Ta2N [P-31m, No. 162], Ge_Ta center
functional: r²SCAN
remark: not checked against measurements
solution energy (against bulk Ge and bulk Ta): 3.50 eV